Computed values

Within r2SCAN with HSE06 band edges, a missing P atom in Ca4AsPO [I4mm] (remark: further charges may be stable) is found to have a transition level ε(+3/+2) measured from the VBM of 0.25 eV, a transition level ε(+3/+2) measured down from the CBM of 1.78 eV, a transition level ε(+2/+1) measured from the VBM of 1.01 eV, a transition level ε(+2/+1) measured down from the CBM of 1.01 eV, a transition level ε(+1/0) measured from the VBM of 2.02 eV and a transition level ε(+1/0) measured down from the CBM of 0.01 eV.
The (20-1) face of Y2Mn2B2C [C2/m] (B-terminated, with Mn beneath) was studied in r2SCAN, where its direction-averaged surface stress (tensile positive) equals -0.4 N/m.
Within r2SCAN+U, a neutral missing Ca atom in Na2CaUF8 [I-4m2] (under calcium-rich conditions) is found to have a ΔEf of 8.4 eV.
A Sn dopant on an In site in CuInSiS4 [I-4] was studied in r2SCAN with HSE06 band edges, where its ZPL energy for hole capture by the 0 charge state equals 1.59 eV, its structural relaxation energy after a defect of charge 0 captures a hole equals 0.43 eV, its average phonon energy for hole capture in charge state 0 equals 32 meV, its lower bound to the Huang-Rhys S factor for hole capture at a centre in charge state 0 equals 13.4, its crossing-point barrier for nonradiative multiphonon hole capture by the center in charge state 0 equals 0.78 eV and its peak photon energy emitted if hole capture by the 0 charge state is radiative equals 1.16 eV.